compound  case  method  remark  copper-63 hyperfine interaction along the principal axis of weakest coupling [MHz]  ⁶³Cu hyperfine A-tensor eigenvalue with the second-largest absolute value [MHz]  largest-magnitude principal ⁶³Cu HFCC [MHz]  core-shell contribution to the ⁶³Cu isotropic HFCC [MHz]
alpha-aluminum oxide  copper at an interstitial site paired with nitrogen incorporated on the oxygen sublattice, charge +1, spin 1/2, about C1 symmetry, nucleus: Cu with 1 N at 1.90 Å, 5 O at 1.96 to 2.05 Å and 2 Al at 2.22 to 2.25 Å, part of the defect and with the most spin  HSE06  transition-metal guests' couplings missed their lab check; much of the isotropic part may be the PAW potential's error; the orbital term is left out, and may be large  -262  -387  459  -180